Cu2Be3Te4 in P-43m | HSE06 | calculated band gap 1.5 eV
CuZn(OH)4 in P21, #4 | r2SCAN+rVV10 | volume 8 Å³ per atom
ScWO4 in P-1 | r2SCANh | volume 11 Å³ per atom
Co2Rh4GaAl in R-3m, #166, transition: Curie | PBE force theorem, mean field | mean-field Curie temperature by the force theorem 735 K
CsPb2F5 in P-3m1, #164 | r2SCAN+rVV10 | volume 20 Å³ per atom
TaIrSi in Pnma, #62 | PBE | formation energy -0.8 eV per atom
ScTa4WPt2 in P-4m2, #115 | PBE | density 16.05 g/cm³ | energy above competing phases 165 meV/atom | cohesive energy 7.38 eV/atom | states at Fermi level 0.54 per eV per atom
BeCN2 in I-42d, #122, non-spin-polarized | r2SCAN | formation energy -0.5 eV per atom